Mg3VO4 [Pm-3m], temperature: 300
functional: r²SCAN+U
four-phonon contribution to the total scattering rate of heat-carrying phonons at 300 K (BTE, r2SCAN+U): 8.4 %
thermal-conductivity-weighted median phonon mean free path Λ50 at 300 K (Boltzmann transport, r2SCAN with Hubbard U): 83.0 nm

monoclinic NbAl2LiN4 [P21]
functional: DFT (r2SCAN)
B0: 139 GPa

hexagonal yttrium oxide sulfide, wavelength: 266, thickness: 1000, diameter: 30, bias: 2, gap: HSE06, bands: semilocal
functional: a photodiode's simulation (drift-diffusion, with HSE06's gap and AMSET on r²SCAN's bands)
photodiode cut-off frequency: 6.08 GHz
quantum efficiency at a wavelength of 266 nm: 41 %
bandwidth-efficiency product (BEP): 2.47 GHz
saturation photocurrent per unit area: 2213.0 A/cm²

monoclinic RuAsSe [P21], (1 0 0) facet
functional: r²SCAN+rVV10
ionisation energy: 5.27 eV

monoclinic NbBiCa2O6 [P21/c], (0 1 1) facet
functional: DFT (r2SCAN)
surface energy σ: 0.71 J m-2

CuCdGe3As5 [Cc], temperature: 300
functional: Boltzmann equation in PET-MAD, on a structure that the potential relaxed and DFT didn't
remark: without scattering by electrons
average lattice thermal conductivity at 300 K from the Boltzmann transport equation with a machine-learned potential: 5.47 W/(m K)
isotopically pure mean κL at 300 K (MLIP, BTE): 5.54 W/(m K)

tetragonal SnGe2Si [I-42d]
functional: hybrid DFT (HSE06)
formation energy: 0.04 eV per atom

trigonal TiPoTe [P3m1]
functional: r²SCAN+rVV10
formation energy: -0.69 eV per atom

monoclinic Sr4Ge3N2 [P21/m], (2 0 -1) facet
functional: r²SCAN+rVV10
workfunction: 2.36 eV

hexagonal Al5Mg [P63/mmc]
functional: DFT (r2SCAN)
width of the hyperbolic energy window: 0.00 eV
chroma: 1
CIELAB lightness: 96
red–green coordinate a*: 0.00
CIELAB yellow-blue coordinate b*: 1
minimum plasma energy over polarizations: 8.94 eV

Ti3TaS4 [P-6m2]
functional: DFT (r2SCAN)
density: 6.29 g/cm³
energy above the lowest-energy combination of other phases: 38 meV per atom
energy of cohesion: 5.70 eV per atom
N(EF): 0.48 per eV per atom

tetragonal Bi2Ni2TiMg [I-42d]
functional: DFT (r2SCAN)
net magnetization: 0.00 μB per atom

orthorhombic BiSc2Te [Pbcm]
functional: r²SCAN+rVV10
density: 6.71 g/cm³
energy above the lowest-energy combination of other phases: -16 meV per atom
energy of cohesion: 4.50 eV per atom
N(EF): 0.49 per eV per atom

rhombohedral VTiH3 [R3m]
functional: r²SCAN, from the Fermi surface
average plasma frequency: 2.12 eV

Al2BiSb [I-42d]
functional: r²SCAN+rVV10
density: 5.24 g/cm³
energy above the lowest-energy combination of other phases: 14 meV per atom
energy of cohesion: 3.31 eV per atom

trigonal V2MgO3 [P-3m1], temperature: 300
functional: r²SCAN+U
remark: without scattering by spins
largest eigenvalue of κ_lat (r2SCAN+U, phonon BTE, T = 300 K): 35.12 W/(m K)
average κL at 300 K without isotope scattering (r2SCAN+U, phonon BTE): 31.65 W/(m K)
κL along a at 300 K (BTE, r2SCAN+U): 35.12 W/(m K)
lattice thermal conductivity along the b axis at 300 K (BTE, r2SCAN+U): 35.12 W/(m K)
lattice thermal conductivity along the c axis at 300 K (BTE, r2SCAN+U): 22.40 W/(m K)

Ca2LaGeN [P4/mbm], temperature: 300, bands: hse06
functional: Boltzmann transport with scattering in proportion to the density of states (r²SCAN's bands fitted to HSE06's, with spin-orbit coupling)
Seebeck coefficient S at 300 K and zero doping for a scattering rate proportional to the density of states: 3 μV/K

cubic CoZn3S4 [P-43m]
functional: DFT (r2SCAN)
formation energy: -0.85 eV per atom

tetragonal Ag2FeMn2 [P4/nmm]
functional: DFT (PBEsol)
electron-phonon resistivity at 300 K along the direction of highest conductivity: 57.39 uOhm cm
unsigned mean current spin polarisation with phonon scattering alone: 0.00 %
largest phonon-limited transport spin polarisation along any direction: 0.00 %

rhombohedral IrRhTiHfLi2GeSi [R3m]
functional: r²SCANh
formation energy: -0.90 eV per atom

orthorhombic PbNaAt3 [Imm2]
functional: HSE06 with spin-orbit coupling
overall uniaxial spin fraction at the conduction band minimum in HSE06: 98 %
HSE06 VBM valley splitting: 91 meV
offset of the smallest direct gap above the band gap from the HSE06 hybrid functional with spin-orbit interaction: 0.19 eV

orthorhombic NiSc3C4 [Immm], spin-orbit: if heavy
functional: phonons alone in r²SCAN, at 300 K
ρph(300 K) from r2SCAN with any SOC correction: 34.53 uOhm cm
electron MFP at 300 K (r²SCAN, incl. SOC correction if any): 9.4 nm

InSbO4 [Cmmm]
functional: hybrid DFT (HSE06)
calculated Eg (direct): 2.56 eV
bandgap calculated with spin–orbit coupling (SOC): 2.56 eV

trigonal ScTb2Se3 [P-3m1]
functional: r²SCAN with the coupling to phonons
electronic heat capacity coefficient γel (r2SCAN functional): 14.63 mJ/(mol K²)